Simulation summary

| Formula | Space group | System | Method | Remark | Result |
|---|---|---|---|---|---|
| VTiSi2 | Pmmm | lattice parameters set to ZrTiSi2 values | LAK | - | DOS near EF (about ±0.2 eV) 0.727 states/eV per atom |
| Ba6ZrSnO2 | P4/mmm | under uniaxial strain of +1% in the [001] direction | DFT (LDA) | - | DOS near EF (about ±0.2 eV) 1.155 states/eV per atom; E_strain 0.379 meV atom⁻¹; tension-positive uniaxial stress 0.515 GPa |
| W2MnB2 | P4/mbm | - | DFT-r2SCAN | - | DOS near EF (about ±0.2 eV) 0.332 states/eV per atom; degree of spin polarisation around EF -19.42 %; maximum local spin moment 2.469 Bohr magnetons |
| NaCl-type lanthanum monoarsenide | - | P = 1 GPa | WC | doubtful | DOS near EF (about ±0.2 eV) 0.117 states/eV per atom |
| AgCuAu2Sn2 | Immm | - | DFT-PBEsol | - | DOS near EF (about ±0.2 eV) 0.359 states/eV per atom |
| Ca2FeMoSb4 | P-4m2 | at 6 GPa | revTPSS | - | DOS near EF (about ±0.2 eV) 0.483 states/eV per atom; degree of spin polarisation around EF -3.52 %; maximum local spin moment 2.353 Bohr magnetons |
| rock-salt VN | Fm-3m | on the lattice of TiN | DFT-PBEsol | - | DOS near EF (about ±0.2 eV) 0.939 states/eV per atom; mean Fermi velocity ⟨vF⟩ 4.063 10⁵ m/s; maximum local spin moment 0.000 Bohr magnetons |
| MgCuZn | Imma | (001) in-plane biaxial strain of -1.6% | DFT-PBEsol | - | DOS near EF (about ±0.2 eV) 0.233 states/eV per atom; E_strain 4.333 meV atom⁻¹; average of the two in-plane principal stresses (tension taken as positive) -3.010 GPa |
| W6PtAl | Pm-3 | - | DFT (LDA) | - | DOS near EF (about ±0.2 eV) 0.443 states/eV per atom |
| TaNbWC3 | Imm2 | - | DFT-r2SCAN | - | DOS near EF (about ±0.2 eV) 0.381 states/eV per atom |
| cerium monoantimonide | Fm-3m | +2% (001) biaxial strain, out-of-plane dimension fixed | DFT (LDA) | doubtful | DOS near EF (about ±0.2 eV) 3.956 states/eV per atom; degree of spin polarisation around EF 95.86 % |
| Zr2NTe | Pmm2 | (100) in-plane biaxial strain of -1.5% | DFT-r2SCAN | - | DOS near EF (about ±0.2 eV) 0.528 states/eV per atom |